Simulation summary

SevenNet-l3i5 (machine-learned potential) predicts that MoTiN (I4<sub>1</sub>md) (-1.6% biaxial strain in the (001) plane) has an atomic volume of 12.0 A^3/atom. PBE+D3(BJ) gives ReMoS<sub>2</sub>Se<sub>2</sub> (Cm) (-2.4% uniaxial strain along [010], other dimensions held) (remark: doubtful: the cells may differ in a second way, such as a distortion that only some of them made, so their differences needn't come from the stated change) an electronic DOS in a window of about ±0.4 eV centered on the Fermi energy of 0.397 states/eV per atom, an E<sub>strain</sub> of 7.494 meV atom⁻¹ and a uniaxial stress (tension positive) of -4.553 GPa. r2SCAN meta-GGA gives Ta<sub>2</sub>ZrC<sub>3</sub> (C2/c) a ΔH<sub>f</sub> of -0.87 eV per atom. B3LYP gives Pb2ZrTiO6 (R3m) a computed E<sub>gap</sub> of 4.18 eV. DFT (PBE) predicts that GaSrGeH (P3m1) (-2% biaxial strain in the (10-10) plane) has an atomic volume of 19.2 A^3/atom. DFT (PBEsol) gives wurtzite GeC (P6<sub>3</sub>mc) a ΔH<sub>f</sub> of 0.36 eV per atom. PET-OMAD-S (machine-learned potential) predicts that ordered Ta<sub>0.5</sub>Nb<sub>0.5</sub>Bi (Imm2) has a lowest Γ-point phonon frequency excluding acoustic modes (imaginary reported as negative) of 82.19 cm⁻¹. PET-OMAD-S (machine-learned potential) gives ordered GaSb<sub>0.25</sub>As<sub>0.75</sub> (P-43m) a ΔH<sub>f</sub> of -0.25 eV per atom. DFT (PBEsol) gives TaBe<sub>12</sub> (I4/mmm) an a of 7.308 Å, a c of 4.199 Å, a density of 4.281 g/cm^3, an average nearest-neighbor distance of 2.163 Å, a minimum first-shell distance around Ta of 2.572 Å and a longest Ta–X distance (X = first-shell neighbor) of 2.789 Å. Experiment gives it a = 7.334, c = 4.267 Å (ThMn12 type) and a density of 4.18 g/cm³ (given as specific gravity). WC gives Ni<sub>3</sub>Pt<sub>2</sub>Fe<sub>5</sub> (P4/mmm) (-1% biaxial strain in the (001) plane) a magnetic moment of 1.58 μB/atom. EAM (force field) predicts that Pd2Au (Immm) has an atomic volume of 15.5 A^3/atom. B3PW91 predicts that Si has a computed direct gap E<sub>g</sub>,dir of 3.736 eV. In the lab, it shows a smallest direct gap of 3.4 eV (298 K, at Γ). r2SCAN meta-GGA predicts that Ti<sub>5</sub>TlS<sub>8</sub> (C2/m) (-2.4% biaxial strain in the (001) plane) has an a of 17.39 Å, a lattice parameter b of 3.349 Å, a c of 9.064 Å, a density of 4.545 g/cm^3, an average nearest-neighbor distance of 2.467 Å and a minimum first-shell distance around S of 2.378 Å. DFT-LDA predicts that a 2D form of BiSb<sub>3</sub>Te<sub>6</sub> has an ionisation energy of 5.36 eV. DFT (PBEsol) gives theta-CuGa<sub>2</sub> a ΔH<sub>f</sub> of 0.01 eV per atom. DFT-LDA predicts that MoWSSe<sub>3</sub> (P3m1) has a computed direct gap E<sub>g</sub>,dir of 1.103 eV. LAK predicts that AlTi<sub>4</sub>Si<sub>3</sub> (Pm) has a computed E<sub>gap</sub> of 0.00 eV. DFT-LDA predicts that Fe5Pt3Ni2 (P2/m) (remark: doubtful) has a ΔH<sub>f</sub> of -0.08 eV per atom. DFT (PBE) gives TiSnPb<sub>2</sub>O<sub>6</sub> (Pmm2) a ΔH<sub>f</sub> of -1.85 eV per atom. r2SCAN meta-GGA gives ordered W<sub>0.5</sub>Mo<sub>0.5</sub>N (Pmm2) (-2% uniaxial strain along [100]) a computed E<sub>gap</sub> of 0.00 eV. r2SCAN meta-GGA gives MoVGeSi<sub>3</sub> (Amm2) an a of 4.524 Å, a lattice parameter b of 4.530 Å, a c of 7.875 Å, a density of 6.252 g/cm^3, an average nearest-neighbor distance of 2.576 Å and a minimum first-shell distance around Mo of 2.579 Å. PET-OMat-S (machine-learned potential) predicts that PbAl<sub>2</sub>GaMn<sub>2</sub> (P4mm) (remark: without LO-TO splitting) has a top zone-centre optical mode of 314 cm⁻¹. LAK gives HfGePbO6 (P2) (remark: doubtful) a hole effective mass (harmonic mean over directions) of 4.281 m0. PBE+D3 gives Sb<sub>2</sub>STe<sub>2</sub> (R3m) (at 1.5 GPa) an atomic volume of 28.7 A^3/atom.